Fluorine substituting for oxygen in Ba₂CaPd₃O₆ in Fmmm, orthorhombic (Wyckoff site 32p, x = 0.19, y = 0.12, z = 0.4) was studied in r²SCAN with HSE06 band edges (remark: further charges may be stable), where its zero phonon line (electron capture at charge +1) equals 1.68 eV, its relaxation energy (electron capture at charge +1) equals 0.95 eV, its mean phonon energy (electron capture at charge +1) equals 43 meV, its lower bound on the Huang Rhys factor (electron capture at charge +1) equals 22.3, its classical barrier to nonradiative capture (electron capture at charge +1) equals 0.14 eV and its emission peak if radiative (electron capture at charge +1) equals 0.73 eV.
Within r²SCAN+rVV10, the (0001) surface plane of carbon in R3̄m, rhombohedral (top layer C, then C) is found to have a cleavage energy of 21.4 meV/Å² and a tensile surface stress averaged over directions of 0.0 N/m.
Carbon substituting for nitrogen in CdGaON in Pca2₁, orthorhombic (Δμ from equilibrium with the host's decomposition products) was studied in r²SCAN with HSE06 band edges (remark: further charges may be stable), where its formation energy with Fermi level at valence band top (charge 0) equals 3.75 eV and its formation energy with Fermi level at valence band top (charge -1) equals 5.00 eV.
Within r2SCAN, β-lithium orthotantalate in C2/c, monoclinic is found to have a nearest neighbours (Ta–O) of 1.88 Å and a nearest neighbours (Li–O) of 2.04 Å.
Ca on Ga's site next to a vacancy of Ga in β-Ga2O3 in C2/m was studied in HSE06 (remark: Ca_Ga–v_Ga can rearrange into a lower defect; v_Ga can rearrange into a lower defect), where its binding energy (positive if they attract) (Ca_Ga(-1) + v_Ga(0) → Ca_Ga–v_Ga(-1)) equals 1.28 eV.
The (331) surface plane of antifluorite magnesium germanide in Fm3̄m, cubic (top layer Mg, then Ge, from the bulk band edges) was studied in r2SCAN, where its electron affinity equals 3.3 eV.
The (001) surface plane of La₃V₂N₆ in I4/mmm, tetragonal (top layer N, then La) was studied in r2SCAN, where its tensile surface stress averaged over directions equals 1.3 N/m.
The complex formed by boron substituting for gallium and interstitial hydrogen in ZB gallium arsenide was studied in r2SCAN, where its binding energy (positive if they attract) (B_Ga(0) + H_i(+1) → B_Ga–H_i(+1)) equals 0.23 eV and its binding energy (positive if they attract) (B_Ga(0) + H_i(-1) → B_Ga–H_i(-1)) equals 1.04 eV.